DFT results

DFT (r2SCAN) gives Ta2BC (space group Pmmn) a bulk modulus K of 314 GPa. r2SCAN+U predicts that Ba3NiO4 (space group R-3, #148) has a bulk modulus K of 77 GPa. r2SCAN+rVV10 gives ordered Cs0.5K0.5OH (space group P2_1, #4) a bulk modulus K of 27 GPa. r2SCAN+rVV10 predicts that Ca2(O2)F2 (space group C2/m) has a bulk modulus K of 98 GPa. DFT (r2SCAN) predicts that Cd5TeSe4 (space group I-4) has a bulk modulus K of 49 GPa. r2SCAN+rVV10 predicts that Pr4AsS3 (space group Pm-3m, #221) has a bulk modulus K of 88 GPa. DFT (r2SCAN) predicts that Mg2InSbN4 (space group Pmn2_1, #31) has a bulk modulus K of 131 GPa. DFT (r2SCAN) predicts that ZnCoF6 (space group R-3, #148) has a bulk modulus K of 30 GPa. DFT (r2SCAN) predicts that CaFeO3 (space group Pnma) has a bulk modulus K of 162 GPa. r2SCAN+rVV10 gives Cs2TeS4 (space group C2/m, #12) a bulk modulus K of 21 GPa. DFT (r2SCAN) predicts that Fe5GeB2 (space group I4/mcm) has a bulk modulus K of 196 GPa. r2SCAN+U predicts that PtCrSbO6 (space group P4_2nm, #102) has a bulk modulus K of 236 GPa.